When Co substituting for Ni at the coincidence interface of NiAl(110) with Si-terminated 3C-SiC(111) (one solute atom per 1.16 nm², matched at 10:14 surface cells, rotated by 10.9°, SiC strained by 1.4% and -0.6%) is calculated with r2SCAN (remark: not checked against measurements; an idealized interface, with no sites tried inside the SiC), the lowest segregation energy, referenced to a substitutional site in bulk NiAl (negative values favour segregation) is -0.20 eV.
When Ag substituting for Al at the Σ3 (111)[1-10] symmetric tilt grain boundary in CsCl-type NiAl (one solute atom per 0.57 nm²) is calculated with RPBE (remark: not checked against measurements), the lowest segregation energy, referenced to a substitutional site in bulk NiAl (negative values favour segregation) is -0.35 eV.
We ran r2SCAN on Ti substituting for Al at the coincidence interface of NiAl(110) with Ta-terminated WC-type TaN(0001) (substituting on the most open Al site, one solute atom per 1.51 nm², matched at 13:20 surface cells, rotated by 16.1°, TaN strained by 1.5% and -0.6%) (remark: not checked against measurements; an idealized interface, with no sites tried inside the TaN) and found that its segregation energy from substitutional solution in the NiAl bulk (negative when the solute is bound) is -0.03 eV.
We ran r2SCAN on substitutional Si_Ni at the coincidence boundary between NiAl (110) and N-terminated wz-AlN (000$\bar{1}$) (substituting for Ni 2.8 Å from the interface plane, one solute atom per 0.93 nm², matched at 8:11 surface cells, rotated by 12.4°, AlN strained by 3.7% and -2.7%) (remark: not checked against measurements; an idealized interface, with no sites tried inside the AlN) and found that its segregation energy from substitutional solution in the NiAl bulk (negative when the solute is bound) is -2.55 eV.
We ran r2SCAN on molybdenum substituted for nickel at the coincidence interface of NiAl(110) and oxygen-terminated alpha-quartz SiO$_{2}$(0001) (substituting for Ni 3.5 Å from the interface plane, one solute atom per 1.74 nm², matched at 15:8 surface cells, rotated by 30°, SiO$_{2}$ strained by 2.9% and 0.8%) (remark: not checked against measurements; an idealized interface, with no sites tried inside the SiO2; the partner has distorted) and found that its segregation energy from substitutional solution in the NiAl bulk (negative when the solute is bound) is -0.61 eV.